{"formula": "amorphous SiO2 surface with OH at an areal density of 4.1 nm⁻²", "case": "C atom (in C2H4; bonded to 2 H and C, and to O of the surface) of reacted C2H4 (inserted into a surface Si-O bond), coverage 0.69 per nm²", "xc": "r²SCAN+rVV10", "remark": "one small patch, and a learned potential made the glass; the surface is metastable, as it has a lower form; other products may be lower", "shortest bond length C-H [Å]": 1.09, "longest bond length C-H [Å]": 1.10, "bond length C-C [Å]": 1.52, "bond length C-O (to the surface) [Å]": 1.44, "height above the adsorbate-free surface's top heavy atom [Å]": -1.0}